Calculated properties

According to GGA-PBEsol, Pd1 Rh1 V2 in P4/mmm has an elastic constant C13 of 161.8 GPa, an elastic constant C33 of 387.6 GPa, an elastic constant C44 of 135.6 GPa, an isotropic Poisson ratio (VRH) of 0.301, a longitudinal wave speed cL in a polycrystal of 6.314 km s⁻¹ and a speed of sound (shear waves, polycrystal) of 3.371 km s⁻¹.
At the GGA-PBEsol level, Al1 Au1 Hf2 in I4/mmm shows an elastic constant C13 of 118.1 GPa, an elastic constant C33 of 213.7 GPa, an elastic constant C44 of 91.72 GPa, an isotropic Poisson ratio (VRH) of 0.357, a longitudinal wave speed cL in a polycrystal of 3.838 km s⁻¹ and a speed of sound (shear waves, polycrystal) of 1.810 km s⁻¹.
According to GGA-PBEsol, Pd1 Ta1 in P4/nmm has an elastic constant C13 of 178.1 GPa, an elastic constant C33 of 312.1 GPa, an elastic constant C44 of 122.4 GPa and an isotropic Poisson ratio (VRH) of 0.361.
At the HSE level, As2 Cd1 K4 in R3̄m shows an elastic constant C13 of 6.98 GPa, an elastic constant C33 of 38.23 GPa, an elastic constant C44 of 4.94 GPa, an isotropic Poisson ratio (VRH) of 0.284, a longitudinal wave speed cL in a polycrystal of 3.194 km s⁻¹ and a speed of sound (shear waves, polycrystal) of 1.754 km s⁻¹.
According to GGA-PBEsol, Cd3 Fe1 Ir4 in P4/mmm has an elastic constant C13 of 194.3 GPa, an elastic constant C33 of 224.5 GPa, an elastic constant C44 of 112.6 GPa, a largest atomic spin magnetic moment of 3.110 μ_B, an isotropic Poisson ratio (VRH) of 0.372 and a longitudinal wave speed cL in a polycrystal of 4.241 km s⁻¹.
According to GGA-PBEsol, Ni3 O8 Sb1 Zn2 in R3̄m (remark: not the ground state) has an elastic constant C13 of 121.6 GPa, an elastic constant C33 of 302.2 GPa, an elastic constant C44 of 63.37 GPa, a largest atomic spin magnetic moment of 1.288 μ_B, an isotropic Poisson ratio (VRH) of 0.339 and a longitudinal wave speed cL in a polycrystal of 6.437 km s⁻¹.
According to HSE06+D3(BJ), TaS2 in R3m (at 6 GPa) has an elastic constant C13 of 29.71 GPa, an elastic constant C33 of 155.2 GPa, an elastic constant C44 of 37.79 GPa and an isotropic Poisson ratio (VRH) of 0.249.
According to HSE, Bi5 Eu2 In1 in I4/mmm (remark: not the ground state) has an elastic constant C13 of 38.73 GPa, an elastic constant C33 of 51.39 GPa, an elastic constant C44 of 21.91 GPa, a largest atomic spin magnetic moment of 6.991 μ_B, an isotropic Poisson ratio (VRH) of 0.348 and a longitudinal wave speed cL in a polycrystal of 2.557 km s⁻¹.
At the GGA-PBEsol level, Co6 Sc4 Ta1 Ti1 in I4/mmm shows an elastic constant C13 of 101.5 GPa, an elastic constant C33 of 214.2 GPa, an elastic constant C44 of 60.20 GPa, a largest atomic spin magnetic moment of 0.555 μ_B, an isotropic Poisson ratio (VRH) of 0.312 and a longitudinal wave speed cL in a polycrystal of 5.402 km s⁻¹.
According to rVV10, Pt1 Re1 S3 Se1 in P3m1 (in the TaPtS₃Se lattice) has an elastic constant C13 of 15.24 GPa, an elastic constant C33 of 22.56 GPa, an elastic constant C44 of 10.86 GPa, a largest atomic spin magnetic moment of 0.673 μ_B and an isotropic Poisson ratio (VRH) of 0.316.
At the GGA-PBEsol level, Ga1 Pd1 Pt1 Zn1 in P4mm (in the PtPdAgGa lattice) shows an elastic constant C13 of 116.5 GPa, an elastic constant C33 of 159.1 GPa, an elastic constant C44 of 44.67 GPa, an isotropic Poisson ratio (VRH) of 0.368, a longitudinal wave speed cL in a polycrystal of 3.891 km s⁻¹ and a speed of sound (shear waves, polycrystal) of 1.778 km s⁻¹.
According to vdW-DF2, 1T-palladium diselenide in P3̄m1 has an elastic constant C13 of 31.74 GPa, an elastic constant C33 of 48.30 GPa, an elastic constant C44 of 9.92 GPa, an isotropic Poisson ratio (VRH) of 0.341, a longitudinal wave speed cL in a polycrystal of 3.330 km s⁻¹ and a speed of sound (shear waves, polycrystal) of 1.637 km s⁻¹.